* tetragonal scheelite VBiO4 [No. 88], started as C2/c: GGA-PBEsol (remark: doubtful: it includes the strain energy of another functional's geometry) energy per atom referenced to the I41/a structure -0.010 meV atom⁻¹
* NbTiO4 [No. 65]: SevenNet-0 (machine-learned potential) energy per atom referenced to the I41/a structure -66.68 meV atom⁻¹
* ZrHfO4 [No. 14]: vdW-DF-cx energy per atom referenced to the I41/a structure 52.13 meV atom⁻¹
* Ni2CaO4 [No. 63]: r²SCAN (remark: doubtful: it includes the strain energy of another functional's geometry) energy per atom referenced to the I41/a structure -35.95 meV atom⁻¹